compound & space group & case & functional & remark & atomic volume [Å^3/atom] \\
\hline
rhombohedral AgNi$_{2}$IO$_{6}$ & R3 & +1% (0001) biaxial strain & HSE & not the ground state & 12 \\
cubic Ti$_{5}$Rh$_{3}$ & Im$\bar{3}$m & - & WC & - & 15 \\
monoclinic SnNi$_{2}$SeS$_{2}$ & C2/m & - & r²SCAN & - & 18 \\
orthorhombic WCu$_{3}$ & Immm & - & r²SCAN & - & 13 \\